DFT results

AuGaSe₂ (#72), orbitals: Au Ga Se; r²SCAN+rVV10; Se p-orbital character of the CBM in the freestanding monolayer: 36 %